DFT results

Calculations on Ti4WCo3 in P4/mmm with r²SCAN yield a volume of 13.7 Å³/atom.